Calculations on ScSb3Te6 (space group P-1) with r²SCAN+rVV10 yield a crystal density of 6.01 g/cm³, an E_hull (compound itself excluded from the hull) of 3 meV/atom and an E_coh of 3.22 eV atom⁻¹.
Calculations on MgSb2SiTe6 (space group No. 147) with r²SCAN+rVV10 yield a crystal density of 5.63 g/cm³, an E_hull (compound itself excluded from the hull) of 43 meV/atom, an E_coh of 2.99 eV atom⁻¹ and a density of states at the Fermi level of 0.51 per eV per atom.
With r²SCAN+rVV10, we obtain for Sc2BiSe5 (space group No. 12) a crystal density of 5.63 g/cm³, an E_hull (compound itself excluded from the hull) of 77 meV/atom and an E_coh of 4.36 eV atom⁻¹.
Calculations on W3N5 (space group No. 129) with DFT (r2SCAN) yield a crystal density of 9.77 g/cm³, an E_hull (compound itself excluded from the hull) of 233 meV/atom, an E_coh of 6.28 eV atom⁻¹ and a density of states at the Fermi level of 0.17 per eV per atom. Measurements on W0.6N (alloy, δ_H^IV, P63) find a density of 10.63 g/cm³ (film, X-ray density from approximate composition).
Calculations on Ag2Ge2RuS5 (space group No. 1) with r²SCAN+rVV10 yield a crystal density of 5.30 g/cm³, an E_hull (compound itself excluded from the hull) of 88 meV/atom, an E_coh of 3.97 eV atom⁻¹ and a density of states at the Fermi level of 0.08 per eV per atom.
With r²SCAN+rVV10, we obtain for Cu3SF (space group No. 1) a crystal density of 5.99 g/cm³, an E_hull (compound itself excluded from the hull) of 60 meV/atom and a density of states at the Fermi level of 0.13 per eV per atom.
Calculations on CuAl2SiTe6 (space group C2) with r²SCAN+rVV10 yield a crystal density of 4.98 g/cm³, an E_hull (compound itself excluded from the hull) of 24 meV/atom and an E_coh of 3.44 eV atom⁻¹.
With DFT (r2SCAN), we obtain for SrMn2Ge (space group P63/mmc) a crystal density of 4.85 g/cm³, an E_hull (compound itself excluded from the hull) of 248 meV/atom, an E_coh of 3.21 eV atom⁻¹ and a density of states at the Fermi level of 0.52 per eV per atom.
With DFT (r2SCAN), we obtain for MoZnN2 (space group No. 186) a crystal density of 7.49 g/cm³, an E_hull (compound itself excluded from the hull) of 8 meV/atom and an E_coh of 4.60 eV atom⁻¹.
With r²SCAN+rVV10, we obtain for Nb2SiO7 (space group No. 2) a crystal density of 4.27 g/cm³, an E_hull (compound itself excluded from the hull) of 25 meV/atom and an E_coh of 6.77 eV atom⁻¹.
With r²SCAN+U, we obtain for TaTiO3 (space group No. 4) a crystal density of 7.86 g/cm³, an E_hull (compound itself excluded from the hull) of 63 meV/atom and a density of states at the Fermi level of 0.21 per eV per atom.
Calculations on Bi3RhCa3 (space group No. 187) with DFT (r2SCAN) yield a crystal density of 6.87 g/cm³, an E_hull (compound itself excluded from the hull) of 113 meV/atom, an E_coh of 3.37 eV atom⁻¹ and a density of states at the Fermi level of 0.54 per eV per atom.